DFT-PBEsol run on monoclinic Ga2Ag2S3O (space group C2, #5) finished: excess enthalpy over a mechanical mixture of I-42d AgGaS2 and I-42d AgGaO2 = 26.88 meV per atom
optPBE-vdW run on monoclinic Ga2Ag2SO3 (space group C2, #5) (remark: doubtful: it includes the strain energy of another functional's geometry) finished: excess enthalpy over a mechanical mixture of I-42d AgGaS2 and I-42d AgGaO2 = 8.156 meV per atom